{"formula": "heavily carbon-doped InAlP2 (P-4m2) with 12.5% aluminum-site substitution (1.4×10²¹ cm⁻³)", "case": "long-range-ordered alloy, q = 0 dopant with periodic images, r2SCAN lattice of the undoped host, site point group m, no SOC", "xc": "TASK on r2SCAN geometries", "remark": "not checked against measurements; another form is close in energy, and other methods may prefer it; the valence band edge is ill-defined", "theoretical mean energy of the majority-spin C p level in the gap (above the valence band edge) [eV]": 0.63, "theoretical bottom of the majority-spin C p level in the gap (above the valence band edge) [eV]": 0.51, "theoretical top of the majority-spin C p level in the gap (above the valence band edge) [eV]": 0.74, "filling of the majority-spin C p level in the gap [%]": 100, "share on C of the majority-spin C p level in the gap [%]": 31}